DFT results

r²SCAN run on amorphous oxide with a metal composition of In:Ga:Zn = 3:1:1, In atom (bonded to 5 O; 2.75 Å from the defect) at interstitial H (charge +1; as a hydroxyl; nearest metals Zn at 2.3 Å, Zn at 2.5 Å, In at 2.6 Å, In at 2.8 Å and In at 2.8 Å) (remark: such values missed their lab check, which had only other elements; a learned potential made the glass; includes a lasting rearrangement of the glass) finished: quadrupole coupling C_Q of ¹¹⁵In = 161 MHz, field-gradient asymmetry η = 0.57
LAK on r²SCAN geometries run on amorphous In-Ga oxide (In:Ga = 2:1), In atom (bonded to 5 O; to 6 O without the defect; 3.93 Å from the defect) at an O vacancy holding two H (charge 0; as two H on metals; the missing O was bonded to 2 In and 2 Ga; nearest metals In at 1.9 Å, Ga at 2.1 Å, In at 2.1 Å, Ga at 2.9 Å and Ga at 3.4 Å) (remark: such values missed their lab check, which had only other elements; a learned potential made the glass; includes a lasting rearrangement of the glass) finished: quadrupole coupling C_Q of ¹¹⁵In = 244 MHz
HSE06 on r²SCAN geometries run on amorphous oxide of In and Zn in the atomic ratio 2:1, In atom (bonded to 6 O; to 4 O without the defect; 3.94 Å from the defect) at an O vacancy holding one H (charge +1; as H on metal; the missing O was bonded to 3 In; nearest metals In at 2.0 Å, In at 2.3 Å, In at 3.4 Å, In at 3.6 Å and In at 3.8 Å) (remark: such values missed their lab check, which had only other elements; a learned potential made the glass) finished: quadrupole coupling C_Q of ¹¹⁵In = 262 MHz
HSE06 on r²SCAN geometries run on amorphous oxide of In and Ga in the atomic ratio 1:2, In atom (bonded to 6 O; 3.02 Å from the defect) at interstitial H (charge +1; as a hydroxyl; nearest metals Ga at 2.4 Å, In at 2.6 Å, In at 2.7 Å, In at 3.0 Å and Ga at 3.1 Å) (remark: such values missed their lab check, which had only other elements; a learned potential made the glass) finished: quadrupole coupling C_Q of ¹¹⁵In = 296 MHz
LAK on r²SCAN geometries run on amorphous In-Zn oxide (In:Zn = 1:3), In atom (bonded to 6 O; 3.24 Å from the defect) at an O vacancy (charge +2; the missing O was bonded to 1 In and 3 Zn; nearest metals Zn at 2.3 Å, In at 2.3 Å, Zn at 2.6 Å, Zn at 2.7 Å and Zn at 2.7 Å) (remark: such values missed their lab check, which had only other elements; a learned potential made the glass; the sign means little, as η is near 1) finished: quadrupole coupling C_Q of ¹¹⁵In = 183 MHz
r²SCAN with semicore states run on amorphous oxide with a metal composition of In:Ga:Zn = 4:1:1, In atom (bonded to 5 O at 2.08 to 2.30 Å), quenched structure 6, no defects (remark: such values missed their lab check, which had only other elements; a learned potential made the glass) finished: quadrupole coupling C_Q of ¹¹⁵In = 244 MHz
HSE06 on r²SCAN geometries run on amorphous oxide of In and Ga in the atomic ratio 1:5, In atom (bonded to 5 O; 3.13 Å from the defect) at interstitial H (charge +1; as a hydroxyl; nearest metals Ga at 2.3 Å, Ga at 2.5 Å, Ga at 2.7 Å, In at 2.9 Å and In at 3.1 Å) (remark: such values missed their lab check, which had only other elements; a learned potential made the glass) finished: quadrupole coupling C_Q of ¹¹⁵In = 304 MHz
LAK on r²SCAN geometries run on amorphous oxide with a metal composition of In:Ga:Zn = 10:1:1, In atom (bonded to 6 O; 3.53 Å from the defect) at interstitial H (charge -1; as a hydroxyl; nearest metals Zn at 2.5 Å, In at 2.6 Å, In at 2.8 Å, In at 2.9 Å and In at 3.3 Å) (remark: such values missed their lab check, which had only other elements; a learned potential made the glass; it may ionize in a larger cell; metals trap two of the electrons, and in HSE06 such forms are almost never as stable as charge +1) finished: quadrupole coupling C_Q of ¹¹⁵In = 287 MHz